| formula | symmetry | method | result |
|---|---|---|---|
| InAg$_6$O$_8$Cl | Fm-3m, no. 225 | r2SCAN | occupation n_4d per Ag atom 9.3; E$_F$-referenced center of mass of the occupied Ag 4d partial DOS -4.23 eV; occupation n_5s per In atom 0.6; E$_F$-referenced center of mass of the occupied In 5s partial DOS -5.65 eV; occupation n_5p per In atom 0.7; E$_F$-referenced center of mass of the occupied In 5p partial DOS -4.36 eV |
| IrRh$_9$Co$_2$ | P4/mmm, no. 123 | r2SCAN | occupation n_3d per Co atom 7.5; E$_F$-referenced center of mass of the occupied Co 3d partial DOS -2.88 eV; occupation n_4d per Rh atom 8.2; E$_F$-referenced center of mass of the occupied Rh 4d partial DOS -3.07 eV; occupation n_5d per Ir atom 7.8; E$_F$-referenced center of mass of the occupied Ir 5d partial DOS -3.64 eV |
| BeCl$_2$·4H$_2$O | P2$_1$/c, no. 14 | r2SCAN+rVV10 | occupation n_2p per O atom 5.0; barycentre of the filled part of the O 2p band referenced to the valence band edge E$_v$ -4.57 eV; occupation n_1s per H atom 0.4; barycentre of the filled part of the H 1s band referenced to the valence band edge E$_v$ -6.86 eV; occupation n_3p per Cl atom 5.6; barycentre of the filled part of the Cl 3p band referenced to the valence band edge E$_v$ -0.48 eV |
| FeCrHf | Imma, no. 74 | r2SCAN | occupation n_5d per Hf atom 3.1; E$_F$-referenced center of mass of the occupied Hf 5d partial DOS -2.13 eV; occupation n_3d per Cr atom 5.1; E$_F$-referenced center of mass of the occupied Cr 3d partial DOS -2.10 eV; occupation n_3d per Fe atom 6.7; E$_F$-referenced center of mass of the occupied Fe 3d partial DOS -2.58 eV |
| CuPd$_3$La$_2$Sb$_4$ | P-4m2, no. 115 | r2SCAN | occupation n_3d per Cu atom 9.8; E$_F$-referenced center of mass of the occupied Cu 3d partial DOS -3.24 eV; occupation n_5s per Sb atom 1.6; E$_F$-referenced center of mass of the occupied Sb 5s partial DOS -9.93 eV; occupation n_5p per Sb atom 3.5; E$_F$-referenced center of mass of the occupied Sb 5p partial DOS -3.62 eV |
| TiCs$_2$TeSe$_2$ | Cmcm, no. 63 | r2SCAN+rVV10 | occupation n_5p per Cs atom 6.0; barycentre of the filled part of the Cs 5p band referenced to the valence band edge E$_v$ -8.29 eV; occupation n_3d per Ti atom 2.7; barycentre of the filled part of the Ti 3d band referenced to the valence band edge E$_v$ -1.95 eV; occupation n_5s per Te atom 1.8; barycentre of the filled part of the Te 5s band referenced to the valence band edge E$_v$ -9.81 eV |
| IrRuGdSi$_2$ | I-4m2, no. 119 | r2SCAN | occupation n_5d per Gd atom 2.1; E$_F$-referenced center of mass of the occupied Gd 5d partial DOS -3.02 eV; occupation n_4f per Gd atom 7.1; E$_F$-referenced center of mass of the occupied Gd 4f partial DOS -5.18 eV; occupation n_4d per Ru atom 7.5; E$_F$-referenced center of mass of the occupied Ru 4d partial DOS -2.67 eV |
| Al$_3$Ga$_3$Ni$_{10}$ | Pm, no. 6 | r2SCAN | occupation n_3p per Al atom 2.4; E$_F$-referenced center of mass of the occupied Al 3p partial DOS -4.60 eV |
| GaPdHf | P-62m, no. 189 | r2SCAN | occupation n_5d per Hf atom 2.9; E$_F$-referenced center of mass of the occupied Hf 5d partial DOS -2.83 eV; occupation n_4d per Pd atom 9.1; E$_F$-referenced center of mass of the occupied Pd 4d partial DOS -4.36 eV; occupation n_4s per Ga atom 1.1; E$_F$-referenced center of mass of the occupied Ga 4s partial DOS -7.16 eV |
| Au$_3$CuTe$_2$ | R-3m, no. 166 | r2SCAN+rVV10 | occupation n_5p per Te atom 4.4; barycentre of the filled part of the Te 5p band referenced to the valence band edge E$_v$ -3.07 eV |
| Li$_6$Te$_2$S | I4/mmm, no. 139 | r2SCAN | occupation n_5s per Te atom 1.7; barycentre of the filled part of the Te 5s band referenced to the valence band edge E$_v$ -9.86 eV; occupation n_5p per Te atom 5.4; barycentre of the filled part of the Te 5p band referenced to the valence band edge E$_v$ -1.38 eV; occupation n_3p per S atom 5.4; barycentre of the filled part of the S 3p band referenced to the valence band edge E$_v$ -1.93 eV |
| Tl2CuGeBr5 | Cmc21 | r2SCAN+rVV10 | occupation n_6s per Tl atom 1.9; barycentre of the filled part of the Tl 6s band referenced to the valence band edge E$_v$ -4.80 eV; occupation n_6p per Tl atom 0.9; occupation n_3d per Cu atom 9.9; barycentre of the filled part of the Cu 3d band referenced to the valence band edge E$_v$ -0.81 eV; occupation n_4s per Ge atom 2.0 |
| Ga$_3$CoSc$_4$ | P4/mmm, no. 123 | r2SCAN | occupation n_3d per Sc atom 1.9; E$_F$-referenced center of mass of the occupied Sc 3d partial DOS -1.87 eV; occupation n_3d per Co atom 7.8; E$_F$-referenced center of mass of the occupied Co 3d partial DOS -2.17 eV; occupation n_4s per Ga atom 1.2; E$_F$-referenced center of mass of the occupied Ga 4s partial DOS -6.64 eV |
| InFeAc$_2$O$_6$ | C2/m, no. 12 | r2SCAN+U | occupation n_3d per Fe atom 5.6; barycentre of the filled part of the Fe 3d band referenced to the valence band edge E$_v$ -5.91 eV; occupation n_5s per In atom 0.4; barycentre of the filled part of the In 5s band referenced to the valence band edge E$_v$ -5.66 eV; occupation n_5p per In atom 0.6; barycentre of the filled part of the In 5p band referenced to the valence band edge E$_v$ -3.74 eV |
| SnPtSr | C2/m, no. 12 | r2SCAN | occupation n_5d per Pt atom 9.2; E$_F$-referenced center of mass of the occupied Pt 5d partial DOS -3.36 eV; occupation n_5s per Sn atom 1.6; E$_F$-referenced center of mass of the occupied Sn 5s partial DOS -7.52 eV; occupation n_5p per Sn atom 3.2; E$_F$-referenced center of mass of the occupied Sn 5p partial DOS -2.77 eV |
| SrPd2In3 | C2/m | r2SCAN | occupation n_4d per Pd atom 9.4; E$_F$-referenced center of mass of the occupied Pd 4d partial DOS -3.04 eV; occupation n_5s per In atom 1.2; E$_F$-referenced center of mass of the occupied In 5s partial DOS -5.64 eV; occupation n_5p per In atom 2.2; E$_F$-referenced center of mass of the occupied In 5p partial DOS -2.77 eV |
| Ga$_2$ZnPdIr$_2$Zr$_3$ | Amm2, no. 38 | r2SCAN | occupation n_4d per Zr atom 3.0; E$_F$-referenced center of mass of the occupied Zr 4d partial DOS -2.64 eV; occupation n_5d per Ir atom 8.0; E$_F$-referenced center of mass of the occupied Ir 5d partial DOS -3.17 eV; occupation n_4d per Pd atom 9.3; E$_F$-referenced center of mass of the occupied Pd 4d partial DOS -3.71 eV |
| PrTmS3 | P21/m | r2SCAN | occupation n_5d per Pr atom 1.8; occupation n_5d per Tm atom 1.8; occupation n_3p per S atom 4.7; barycentre of the filled part of the S 3p band referenced to the valence band edge E$_v$ -2.21 eV |
| Pd$_4$YGe | Pmma, no. 51 | r2SCAN | occupation n_4p per Ge atom 2.7; E$_F$-referenced center of mass of the occupied Ge 4p partial DOS -4.51 eV |
| Cu$_2$ErSi$_2$ | I4/mmm, no. 139 | r2SCAN | occupation n_5d per Er atom 2.4; E$_F$-referenced center of mass of the occupied Er 5d partial DOS -3.15 eV; occupation n_3d per Cu atom 9.7; E$_F$-referenced center of mass of the occupied Cu 3d partial DOS -3.97 eV; occupation n_3p per Si atom 3.2; E$_F$-referenced center of mass of the occupied Si 3p partial DOS -3.81 eV |
| AgTl$_2$CsCl$_4$ | Cmcm, no. 63 | r2SCAN+rVV10 | occupation n_5p per Cs atom 6.0; barycentre of the filled part of the Cs 5p band referenced to the valence band edge E$_v$ -7.34 eV; occupation n_6s per Tl atom 1.9; barycentre of the filled part of the Tl 6s band referenced to the valence band edge E$_v$ -3.40 eV; occupation n_6p per Tl atom 0.8; occupation n_4d per Ag atom 9.9 |
| CuPtRhHf | Pmmm, no. 47 | r2SCAN | occupation n_3d per Cu atom 9.7; E$_F$-referenced center of mass of the occupied Cu 3d partial DOS -3.52 eV |
| ZrLa$_2$CaAs$_4$ | P2/m, no. 10 | r2SCAN+rVV10 | occupation n_5d per La atom 2.0; occupation n_4f per La atom 0.2; E$_F$-referenced center of mass of the occupied La 4f partial DOS -1.32 eV; occupation n_4d per Zr atom 2.7; occupation n_4s per As atom 1.6; E$_F$-referenced center of mass of the occupied As 4s partial DOS -9.94 eV |
| InZnZr | Amm2, no. 38 | r2SCAN | occupation n_5p per In atom 2.5; E$_F$-referenced center of mass of the occupied In 5p partial DOS -2.93 eV |
| BiSbO$_3$ | Pnnm, no. 58 | r2SCAN+rVV10 | occupation n_5p per Sb atom 1.6; barycentre of the filled part of the Sb 5p band referenced to the valence band edge E$_v$ -3.02 eV; occupation n_2p per O atom 5.0; barycentre of the filled part of the O 2p band referenced to the valence band edge E$_v$ -2.57 eV |
| NpMgLi$_2$S$_4$ | P2/m, no. 10 | r2SCAN | occupation n_6d per Np atom 2.4; occupation n_5f per Np atom 3.9; barycentre of the filled part of the Np 5f band referenced to the valence band edge E$_v$ -0.80 eV; occupation n_3p per S atom 4.9; barycentre of the filled part of the S 3p band referenced to the valence band edge E$_v$ -2.23 eV |
| Al$_6$Ga$_2$Rh | P-62m, no. 189 | r2SCAN | occupation n_3p per Al atom 1.9; E$_F$-referenced center of mass of the occupied Al 3p partial DOS -4.35 eV |
| InPbKCl$_4$ | I4mm, no. 107 | r2SCAN+rVV10 | occupation n_3p per K atom 6.0; barycentre of the filled part of the K 3p band referenced to the valence band edge E$_v$ -12.78 eV; occupation n_6s per Pb atom 1.9; barycentre of the filled part of the Pb 6s band referenced to the valence band edge E$_v$ -6.30 eV; occupation n_6p per Pb atom 1.3; occupation n_5s per In atom 1.9 |
| VAlInF$_6$ | P312, no. 149 | r2SCAN+U | occupation n_3d per V atom 3.4; barycentre of the filled part of the V 3d band referenced to the valence band edge E$_v$ -0.70 eV; occupation n_2p per F atom 5.7; barycentre of the filled part of the F 2p band referenced to the valence band edge E$_v$ -6.37 eV |
| AlPtPdY | P-6m2, no. 187 | r2SCAN | occupation n_4d per Y atom 2.0; E$_F$-referenced center of mass of the occupied Y 4d partial DOS -2.75 eV; occupation n_4d per Pd atom 9.3; E$_F$-referenced center of mass of the occupied Pd 4d partial DOS -3.44 eV; occupation n_5d per Pt atom 9.0; E$_F$-referenced center of mass of the occupied Pt 5d partial DOS -3.65 eV |
| SnLa$_5$ | Cmmm, no. 65 | r2SCAN | occupation n_5d per La atom 2.3; E$_F$-referenced center of mass of the occupied La 5d partial DOS -1.03 eV; occupation n_4f per La atom 0.1; E$_F$-referenced center of mass of the occupied La 4f partial DOS -0.71 eV; occupation n_5s per Sn atom 1.4; E$_F$-referenced center of mass of the occupied Sn 5s partial DOS -7.07 eV |
| Rb2U3NpO12 | C2/m | r2SCAN+U | occupation n_4p per Rb atom 6.0; barycentre of the filled part of the Rb 4p band referenced to the valence band edge E$_v$ -10.69 eV; occupation n_6d per U atom 1.6; barycentre of the filled part of the U 6d band referenced to the valence band edge E$_v$ -4.06 eV; occupation n_5f per U atom 2.4; barycentre of the filled part of the U 5f band referenced to the valence band edge E$_v$ -2.46 eV |